DFT results

According to r2SCAN+SOC, Ta substituting for Hf (15-fold site) in Hf3AlN (Cmcm) (1 in 18) has an electronic DOS in a window of about ±0.4 eV centered on the Fermi energy of 0.444 states/eV per atom.
According to HSE06, a Cd2OS(010) slab (#8) (7.7 Å film) has an IP of 6.48 eV.
At the LAK level, a neutral S-on-Se antisite (next to 4 Zn) in HgZn5S4Se2 (P1) (24-atom cell) shows a calculated width of the largest electronic gap close to EF of 1.680 eV and a calculated energy gap between occupied and unoccupied states of 1.680 eV.
At the r2SCAN level, a layered perovskite distrontium ruthenate(001) slab (19.0 Å film) shows an avg. NN distance rNN of 2.135 angstrom, a z_max − z_min of the slab's atomic positions of 16.93 angstrom and a minimum interatomic distance of 1.926 angstrom.
At the rVV10 level, neutral selenium on the tellurium site (SeTe) (site 3 of 3) in Hf2TaSe3Te3 (#156) (36-atom cell, from the pure elements) shows a defect formation energy of -0.84 eV.
According to rVV10, neutral zirconium on the tellurium site (ZrTe) (site 4 of 7) in HfZr3STe7 (#156) (48-atom cell) has an electronic DOS in a window of about ±0.4 eV centered on the Fermi energy of 0.436 states/eV per atom.
At the r2SCAN+SOC level, titanium-site hafnium (HfTi) in intermetallic Ti2PdAl8 (#123) (1 in 8) shows a ΔE_sub of 0.00 eV.
According to PBEsol, a (10-11) slab of lithium calcium silver arsenide (Li2CaAg2As2) (#166) (11.2 Å film) has a CBM depth below vacuum of 3.40 eV.
At the PBEsol+DMFT level, an intermetallic Fe2PdNi(100) slab (#139) (5.4 Å film) shows a maximum long-time d-shell magnetic moment in the paramagnetic phase of 2.809 μB and a maximum equal-time d-shell moment of 2.929 μB.
At the TM level, a vacancy-ordered double perovskite rubidium hafnium chloride(111) slab (#225) (11.7 Å film) (remark: doubtful: it includes the strain energy of another functional's geometry) shows a specific surface energy of 0.10 J m-2.
At the PBEsol level, a (11-20) slab of TaGe2 (tantalum digermanide) (#180) (6.6 Å film) shows an E_vac − EF of 4.26 eV.
At the r2SCAN level, bismuth-site tin (SnBi) in intermetallic AuInBi (#12) (1 in 8) shows an electronic DOS in a window of about ±0.4 eV centered on the Fermi energy of 0.361 states/eV per atom.